Calculated properties

alpha-Al2O3 (space group R-3c), Hf on Al's site, charge -1, no free-carrier scattering, 1e20 defects/cm³; PBEsol (partly with r2SCAN force constants) + T-matrix and Boltzmann transport (remark: the same calculation in r2SCAN missed its lab check on dopants that give free carriers; the defect's scattering is probably a little low); mean phonon-defect scattering rate at 2 THz (force-constant perturbation only): 2.2 ns⁻¹; mean phonon-defect scattering rate at 3 THz (force-constant perturbation only): 14 ns⁻¹; mean phonon-defect scattering rate at 4 THz (force-constant perturbation only): 75 ns⁻¹; mean phonon-defect scattering rate at 6 THz (force-constant perturbation only): 200 ns⁻¹; mean phonon-defect scattering rate at 8 THz (force-constant perturbation only): 170 ns⁻¹; mean phonon-defect scattering rate at 12 THz (force-constant perturbation only): 190 ns⁻¹
B3 AlSb, interstitial Si, charge +2, no free-carrier scattering, 1e20 defects/cm³; PBEsol (partly with r2SCAN force constants) + T-matrix and Boltzmann transport (remark: the same calculation in r2SCAN missed its lab check on dopants that give free carriers; the defect's scattering is probably a little low); mean phonon-defect scattering rate at 0.5 THz (force-constant perturbation only): 0.056 ns⁻¹; mean phonon-defect scattering rate at 1 THz (force-constant perturbation only): 1.8 ns⁻¹; mean phonon-defect scattering rate at 1.5 THz (force-constant perturbation only): 63 ns⁻¹; mean phonon-defect scattering rate at 2 THz (force-constant perturbation only): 55 ns⁻¹; mean phonon-defect scattering rate at 3 THz (force-constant perturbation only): 46 ns⁻¹
β-Si3N4, Hf substituting for Si, charge -2, no free-carrier scattering, 1e20 defects/cm³; r2SCAN + T-matrix and Boltzmann transport (remark: this method missed its lab check on dopants that give free carriers; the defect's scattering is probably a little low; this method makes the pure crystal's conductivity far too high); mean phonon-defect scattering rate at 2 THz (force-constant perturbation only): 1.7 ns⁻¹; mean phonon-defect scattering rate at 3 THz (force-constant perturbation only): 38 ns⁻¹; mean phonon-defect scattering rate at 4 THz (force-constant perturbation only): 62 ns⁻¹; mean phonon-defect scattering rate at 6 THz (force-constant perturbation only): 250 ns⁻¹; mean phonon-defect scattering rate at 8 THz (force-constant perturbation only): 200 ns⁻¹; mean phonon-defect scattering rate at 12 THz (force-constant perturbation only): 180 ns⁻¹
wurtzite AlN (space group P63mc), Co on Al's site, charge +2, no free-carrier scattering, 1e20 defects/cm³; PBEsol (partly with r2SCAN force constants) + T-matrix and Boltzmann transport (remark: the same calculation in r2SCAN missed its lab check on dopants that give free carriers; the defect's scattering is probably a little low; from a small supercell, whose images affect the defect strongly); mean phonon-defect scattering rate at 2 THz (force-constant perturbation only): 0.18 ns⁻¹; mean phonon-defect scattering rate at 3 THz (force-constant perturbation only): 0.94 ns⁻¹; mean phonon-defect scattering rate at 4 THz (force-constant perturbation only): 3.1 ns⁻¹; mean phonon-defect scattering rate at 6 THz (force-constant perturbation only): 22 ns⁻¹; mean phonon-defect scattering rate at 8 THz (force-constant perturbation only): 69 ns⁻¹; mean phonon-defect scattering rate at 12 THz (force-constant perturbation only): 120 ns⁻¹
4H-SiC, interstitial As, 4H polytype, neutral, 1 unpaired electron, 1e20 defects/cm³; r2SCAN + T-matrix and Boltzmann transport (remark: this method missed its lab check; leaves out scattering by the defect's spin or reorientation); mean phonon-defect scattering rate at 2 THz (force-constant perturbation only): 0.47 ns⁻¹; mean phonon-defect scattering rate at 3 THz (force-constant perturbation only): 2.5 ns⁻¹; mean phonon-defect scattering rate at 4 THz (force-constant perturbation only): 9.8 ns⁻¹; mean phonon-defect scattering rate at 6 THz (force-constant perturbation only): 150 ns⁻¹; mean phonon-defect scattering rate at 8 THz (force-constant perturbation only): 170 ns⁻¹; mean phonon-defect scattering rate at 12 THz (force-constant perturbation only): 110 ns⁻¹
β-Ga2O3 (space group C2/m), Si substituting for O, threefold (two tetrahedral Ga neighbors) O site, neutral, Si relaxed off the site, 1e20 defects/cm³; PBEsol (partly with r2SCAN force constants) + T-matrix and Boltzmann transport (remark: the same calculation in r2SCAN missed its lab check; the longest shear waves are probably too slow); mean phonon-defect scattering rate at 1 THz (force-constant perturbation only): 0.68 ns⁻¹
ZnInGaO4 (space group R3m), La on Zn's site, ordered model, charge +1, no free-carrier scattering, 1e20 defects/cm³; r2SCAN + T-matrix and Boltzmann transport (remark: this method missed its lab check on dopants that give free carriers; the defect's scattering is probably a little low; the real, disordered material conducts heat much less well); mean phonon-defect scattering rate at 0.5 THz (force-constant perturbation only): 0.42 ns⁻¹; mean phonon-defect scattering rate at 1 THz (force-constant perturbation only): 9.2 ns⁻¹; mean phonon-defect scattering rate at 1.5 THz (force-constant perturbation only): 110 ns⁻¹; mean phonon-defect scattering rate at 2 THz (force-constant perturbation only): 170 ns⁻¹
zincblende AlP, interstitial Mg, charge +2, no free-carrier scattering, 1e20 defects/cm³; HSE06 (partly with r2SCAN force constants) + T-matrix and Boltzmann transport (remark: the same calculation in r2SCAN missed its lab check on dopants that give free carriers; the defect's scattering is probably a little low); mean phonon-defect scattering rate at 1 THz (force-constant perturbation only): 0.034 ns⁻¹; mean phonon-defect scattering rate at 1.5 THz (force-constant perturbation only): 0.22 ns⁻¹; mean phonon-defect scattering rate at 2 THz (force-constant perturbation only): 0.90 ns⁻¹; mean phonon-defect scattering rate at 3 THz (force-constant perturbation only): 9.3 ns⁻¹; mean phonon-defect scattering rate at 4 THz (force-constant perturbation only): 62 ns⁻¹; mean phonon-defect scattering rate at 6 THz (force-constant perturbation only): 150 ns⁻¹
ZnTe (space group F-43m), Fe on Zn's site, neutral, 4 unpaired electrons, 1e20 defects/cm³; r2SCAN + T-matrix and Boltzmann transport (remark: this method missed its lab check; leaves out scattering by the defect's spin or reorientation); mean phonon-defect scattering rate at 0.5 THz (force-constant perturbation only): 0.024 ns⁻¹; mean phonon-defect scattering rate at 1 THz (force-constant perturbation only): 0.56 ns⁻¹; mean phonon-defect scattering rate at 1.5 THz (force-constant perturbation only): 5.2 ns⁻¹; mean phonon-defect scattering rate at 2 THz (force-constant perturbation only): 6.1 ns⁻¹